{"compound": "P3V5", "space_group": "P6_3/mcm", "system": "Te dopant on a P site, substitution level 1/12", "method": "DFT-r2SCAN", "energy of substitution [eV]": 3.8}
{"compound": "cubic BaMoO3", "system": "Se dopant on a Mo site, substitution level 1/8", "method": "DFT-PBEsol", "remark": "doubtful: the cell's symmetry or starting geometry may have kept it from a lower structure", "energy of substitution [eV]": 5.5}
{"compound": "NbRh2Al3", "space_group": "P4/mmm", "system": "Sn substituting for Al (8-fold site), 1 in 12", "method": "DFT-r2SCAN", "energy of substitution [eV]": 2.3}
{"compound": "FeNb2V3", "space_group": "R-3m", "system": "Zn dopant on a Fe site, substitution level 1/4", "method": "MACE-MPA-0 (machine-learned potential)", "energy of substitution [eV]": 0.8}
{"compound": "L21 AlCu2Ti", "system": "Nb dopant on a Cu site, substitution level 1/16", "method": "PET-MAD-S 1.6 (machine-learned potential)", "energy of substitution [eV]": 1.2}
{"compound": "Mg5P8", "space_group": "C2/m", "system": "Sc dopant on a Mg site (site 3 of 3), substitution level 1/10", "method": "DFT-HSE06", "energy of substitution [eV]": -1.1}
{"compound": "TiMo3Si2C6", "space_group": "P3m1", "system": "B substituting for C (site 5 of 6), 1 in 24", "method": "GAM", "remark": "doubtful: it includes the strain energy of another functional's geometry", "energy of substitution [eV]": 0.4}
{"compound": "Ca3N8Ta3W", "space_group": "R-3m", "system": "Cl dopant on a N site (6-fold site), substitution level 1/16", "method": "DFT-r2SCAN", "energy of substitution [eV]": 3.5}